Calculated properties

Within r2SCAN, Y₄ScS₇ (Cm, monoclinic) is found to have an absorption of a small sphere in water (400 to 700 nm) of 2.0 μm²/μm³ and an absorption of a small sphere in water (700 to 1350 nm) of 9.3 μm²/μm³.
C₂₂H₁₈Br₂N₂O₈ (C2/m, monoclinic) was studied in r2SCAN+rVV10, where its mean Bader basin volume (C) equals 9.2 Å³, its mean Bader basin volume (H) equals 4.2 Å³, its mean Bader basin volume (O) equals 16.8 Å³, its mean Bader basin volume (N) equals 12.5 Å³ and its mean Bader basin volume (Br) equals 35.1 Å³.
Within r2SCAN, TlHgAs₃S₆ (P2₁/c, monoclinic) is found to have a hole mass (at 11° from a) of 1.5 m_e, a hole mass (at 11° from the normal to the ab plane) of 2.8 m_e and a hole mass (along b) of 3.7 m_e.
Within r2SCAN with spin–orbit coupling, K₂NaLiO₂ (Ibam, orthorhombic) is found to have a valence spin splitting of 0.00 meV, a valence spin splitting coefficient α of 0.00 eV Å, a conduction spin splitting of 0.00 meV and a conduction spin splitting coefficient α of 0.00 eV Å.
Au₂SbF₈ (C2/m, monoclinic) was studied in r2SCAN+rVV10, where its states at the Fermi level per eV per atom of its element (Au 5d) equals 0.20, its states at the Fermi level per eV per atom of its element (Sb 5s) equals 0.001, its states at the Fermi level per eV per atom of its element (Sb 5p) equals 0.001 and its states at the Fermi level per eV per atom of its element (F 2p) equals 0.019.
Cs₂H₂Cl₃F (Fmm2, orthorhombic) was studied in r2SCAN+rVV10, where its mean Bader charge (Cs) equals 0.88 e, its mean Bader charge (H) equals 0.56 e, its mean Bader charge (Cl) equals -0.69 e and its mean Bader charge (F) equals -0.80 e.
Within r2SCAN, La₄ZnIn (C2/m, monoclinic) is found to have a states at the Fermi level per eV per atom of its element (La 5d) of 0.73, a states at the Fermi level per eV per atom of its element (La 4f) of 0.11, a states at the Fermi level per eV per atom of its element (Zn 3d) of 0.009, a states at the Fermi level per eV per atom of its element (In 5s) of 0.034 and a states at the Fermi level per eV per atom of its element (In 5p) of 0.51.
Within r2SCAN, Mg₂Zr₂GaAl (P-6m2, hexagonal) is found to have an interband ε2 (0.5 eV) of 52, an interband ε2 (0.75 eV) of 29, an interband ε2 (1 eV) of 30, an interband ε2 (1.25 eV) of 25, an interband ε2 (1.5 eV) of 23 and an interband ε2 (2 eV) of 18.
ZrNb₂ (I4/mmm, tetragonal) was studied in r2SCAN, where its reflectance (450 nm) equals 53 %, its reflectance (550 nm) equals 58 %, its reflectance (633 nm) equals 62 % and its reflectance (650 nm) equals 63 %.
La2RhPdAs2O2 (P-4m2) was studied in r2SCAN, where its electrons per atom (filled shells, Pd 4d) equals 9.2, its band centre from the Fermi level (filled shells, Pd 4d) equals -3.97 eV, its electrons per atom (filled shells, As 4s) equals 1.6, its band centre from the Fermi level (filled shells, As 4s) equals -11.89 eV, its electrons per atom (filled shells, As 4p) equals 3.5 and its band centre from the Fermi level (filled shells, As 4p) equals -3.97 eV.
Within r2SCAN, K3B6O10Br (R3m) is found to have an elastic constant (C11) of 133 GPa, an elastic constant (C12) of 27.7 GPa, an elastic constant (C13) of 41.1 GPa, an elastic constant (C33) of 62.5 GPa, an elastic constant (C44) of 43.1 GPa and an elastic constant (C14) of 19.5 GPa.
Within r2SCAN+rVV10, Tl₃Ce₃GeSe₈ (R-3m, rhombohedral) is found to have a sizes of spin moments (with spin-orbit coupling, Ce) of 0.41 μB.
Ba₅Zn₂ (C2/c, monoclinic) was studied in r2SCAN, where its volume equals 47.8 Å³/atom.
Within HSE06, C₁₁H₁₁NO₅ (P-1, triclinic) is found to have a calculated band gap of 3.77 eV.
WCr₃Ni₁₂ (P4/mmm, tetragonal) was studied in r2SCAN, where its magnetic moment equals 0.53 μB/atom.
CsAgBr2 (Cmcm) was studied in r2SCAN with spin–orbit coupling, where its valence spin splitting equals 0.00 meV, its valence spin splitting coefficient α equals 0.00 eV Å, its conduction spin splitting equals 0.00 meV and its conduction spin splitting coefficient α equals 0.00 eV Å.